Simulation summary

Bi2Sb2STe5 (R3m, rhombohedral) | LDA | harmonic average of the effective mass of holes over crystal directions 0.386 m_e
La6Zn4AlGa (I4/mmm, tetragonal) | GGA-PBEsol | average DOS within approximately ±0.4 eV of the Fermi level 0.886 states/eV per atom | arithmetic mean of the Voigt and Reuss shear moduli 26.40 GPa | VRH Young's modulus 67.91 GPa | highest Γ-point phonon frequency of the simulation cell 216.1 cm^-1 | ΔH_mix relative to La3Zn2Ga (P4/mmm) and La3Zn2Al (P4/mmm) 2.037 meV per atom | Poisson's ratio (Hill) 0.286
SrCa3Ag6Ga2 (R3m, rhombohedral) | optB88-vdW | volume 22.1 A^3/atom
LaScSe2 (P4/mmm, tetragonal) | LDA | average DOS within approximately ±0.2 eV of the Fermi level 0.689 states/eV per atom | mean Fermi speed 5.466 10⁵ m/s